We ran Meep, on r2SCAN on InHgMg (P-62m, hexagonal) and found that its wire-grid extinction ratio at 365 nm is 26.2 dB and its wire-grid transmittance at 365 nm is 82 %.
We ran Meep, on r2SCAN on SmSbTe (P4/nmm, tetragonal) and found that its wire-grid extinction ratio at 365 nm is 30.1 dB and its wire-grid transmittance at 365 nm is 65 %.
We ran Meep, on r2SCAN on Au2Ti (I4/mmm, tetragonal) and found that its wire-grid extinction ratio at 365 nm is 27.3 dB and its wire-grid transmittance at 365 nm is 66 %.
When Pd3Ca2Sb4 (I4/mmm, tetragonal) is calculated with Meep, on r2SCAN, the wire-grid extinction ratio at 365 nm is 22.4 dB and the wire-grid transmittance at 365 nm is 65 %.
We ran Meep, on r2SCAN on Ti3Co4Ga (R-3m) and found that its wire-grid extinction ratio at 365 nm is 41.2 dB and its wire-grid transmittance at 365 nm is 65 %.
We ran Meep, on r2SCAN on Ga2FeMn (P4/mmm, tetragonal) and found that its wire-grid extinction ratio at 365 nm is 41.2 dB and its wire-grid transmittance at 365 nm is 63 %.
We ran Meep, on r2SCAN+rVV10 on ZnSrSb2 (P4/nmm, tetragonal) and found that its wire-grid extinction ratio at 365 nm is 35.4 dB and its wire-grid transmittance at 365 nm is 64 %.
We ran Meep, on r2SCAN on Pd4Ag3 (R-3m) and found that its wire-grid extinction ratio at 365 nm is 21.6 dB and its wire-grid transmittance at 365 nm is 65 %.
We ran Meep, on r2SCAN on ordered Zr0.2Ti0.8C (C2/m, monoclinic) and found that its wire-grid extinction ratio at 365 nm is 32.5 dB and its wire-grid transmittance at 365 nm is 65 %.
When SmIrSb (Pnma) is calculated with Meep, on r2SCAN, the wire-grid extinction ratio at 365 nm is 26.6 dB and the wire-grid transmittance at 365 nm is 66 %.
When Ir6Al2B (Fm-3m) is calculated with Meep, on r2SCAN, the wire-grid extinction ratio at 365 nm is 30.6 dB and the wire-grid transmittance at 365 nm is 67 %.
We ran Meep, on r2SCAN on Cu6Ni5 (C2/m, monoclinic) and found that its wire-grid extinction ratio at 365 nm is 23.0 dB and its wire-grid transmittance at 365 nm is 66 %.
When NiHf2N2 (P-3m1) is calculated with Meep, on r2SCAN, the wire-grid extinction ratio at 365 nm is 22.1 dB and the wire-grid transmittance at 365 nm is 65 %.
When Tb2SbO2 (I4/mmm, tetragonal) is calculated with Meep, on r2SCAN, the wire-grid extinction ratio at 365 nm is 8.3 dB and the wire-grid transmittance at 365 nm is 82 %.
When tetragonal Ruddlesden–Popper La-4310 is calculated with Meep, on r2SCAN, the wire-grid extinction ratio at 365 nm is 4.0 dB and the wire-grid transmittance at 365 nm is 82 %.
When Bi2Mn2Ca (P-3m1, trigonal) is calculated with Meep, on r2SCAN with the gap of HSE06, the wire-grid extinction ratio at 365 nm is 33.7 dB and the wire-grid transmittance at 365 nm is 64 %.
We ran Meep, on r2SCAN on Au3Pd4 (R-3m, rhombohedral) and found that its wire-grid extinction ratio at 365 nm is 20.8 dB and its wire-grid transmittance at 365 nm is 65 %.
We ran Meep, on r2SCAN on Co2FeGa (Fm-3m) and found that its wire-grid extinction ratio at 365 nm is 26.9 dB and its wire-grid transmittance at 365 nm is 67 %.
When CaMg3Ti4O12 (Im-3) is calculated with Meep, on r2SCAN+U with the gap of HSE06, the wire-grid extinction ratio at 365 nm is 0.3 dB and the wire-grid transmittance at 365 nm is 96 %.
When half-Heusler MgPdSb (F-43m) is calculated with Meep, on r2SCAN, the wire-grid extinction ratio at 365 nm is 37.6 dB and the wire-grid transmittance at 365 nm is 62 %.
We ran Meep, on r2SCAN on Ir7Fe (Fm-3m, cubic) and found that its wire-grid extinction ratio at 365 nm is 32.0 dB and its wire-grid transmittance at 365 nm is 74 %.
When Sn2MnLi4Se7 (Cc, monoclinic) is calculated with Meep, on r2SCAN with the gap of HSE06, the wire-grid extinction ratio at 365 nm is 6.1 dB and the wire-grid transmittance at 365 nm is 85 %.
We ran Meep, on r2SCAN on CoSn2 (cobalt distannide) (I4/mcm, tetragonal) and found that its wire-grid extinction ratio at 365 nm is 45.3 dB and its wire-grid transmittance at 365 nm is 62 %.
When Cu4La3As4O2 (I4/mmm, tetragonal) is calculated with Meep, on r2SCAN, the wire-grid extinction ratio at 365 nm is 22.4 dB and the wire-grid transmittance at 365 nm is 65 %.